Calculated properties

compound & space group & functional & enthalpy of formation [eV per atom] \\
\hline
MgB2O4 & Ama2 & DFT-r2SCAN & -2.71 \\
Pb3Bi2Te6 & R-3m & DFT-r2SCAN & -0.40 \\
tetragonal KYMo2O8 & P422 & DFT-r2SCAN & -2.56 \\
TeOBr2Cl2 & P1 & optB86b-vdW & -0.50 \\
monoclinic ZrSnF6 & P2/c & r2SCAN+rVV10 & -3.48 \\
cubic LaRh4Sb12 & Im-3 & DFT-r2SCAN & -0.50 \\
orthorhombic Na2MgI4 & Pnma & DFT-r2SCAN & -1.36 \\
CsFeO2 & Pnma & DFT-PBE & -1.50 \\